- WMoN2 [P63/mmc]: GGA-PBE bulk modulus B 368 GPa